With r2SCAN+SOC, we obtain for V2PdCuS4 in P-3m1 an average volume per atom of 16 Å³/atom.

With PBEsol, we obtain for trigonal Ba<sub>3</sub>Al<sub>3</sub>Ge<sub>2</sub>SbO<sub>14</sub> in P321 a bulk modulus B<sub>0</sub> of 102 GPa.

With SOGGA, we obtain for monoclinic CdMg<sub>4</sub>S<sub>2</sub>Te<sub>3</sub> in Cm an electron band mass of 0.18 m0.

Calculations on triclinic KCdSbI<sub>5</sub>Br in P1 with PBEsol+D3(BJ) yield a theoretical lowest direct bandgap of 2.410 eV.

Calculations on monoclinic Cs<sub>2</sub>SrPb<sub>2</sub>Se<sub>4</sub> in C2/m with r2SCAN yield a lowest ω<sub>opt</sub>(Γ) (< 0 if imaginary) of 26.71 cm^-1, a one-third of the trace of the high-frequency dielectric tensor of 5.369 and a direction-averaged n(0) of 2.317.

Calculations on trigonal Cr<sub>7</sub>Al<sub>2</sub> in P-3m1 with r2SCAN yield a bulk modulus B<sub>0</sub> of 226 GPa.

With PET-OMAD-S (machine-learned potential), we obtain for trigonal GaSbNP in P3m1 a bulk modulus B<sub>0</sub> of 69 GPa.

Calculations on rhombohedral La<sub>4</sub>Mg<sub>3</sub>Ga in R-3m (pressure: 3 GPa) with HISS yield a theoretical electronic band gap of 0.0 eV.

Calculations on tetragonal BaSr<sub>2</sub>Mg in P4mm with PBEsol yield an average volume per atom of 46 Å³/atom.

With PBEsol, we obtain for tetragonal Au<sub>2</sub>InSnBiSb in P-4m2 a density of states N(E) averaged over approximately E<sub>F</sub> ± 0.4 eV of 0.430 states/eV per atom, a maximum phonon frequency at Γ (simulation cell) of 140.0 cm^-1 and a mixing enthalpy with respect to P-4m2 Au<sub>2</sub>InSn<sub>2</sub>Sb and P-4m2 Au<sub>2</sub>InBi<sub>2</sub>Sb of -2.311 meV atom⁻¹.

Calculations on rhombohedral Ca<sub>3</sub>La<sub>2</sub> in R-3m with HSE06 yield a formation energy per atom of 0.0 eV/atom.

Calculations on rhombohedral K<sub>2</sub>PbGeBr<sub>6</sub> in R3 (pressure: 1.5 GPa) with PBEsol yield an average volume per atom of 32 Å³/atom.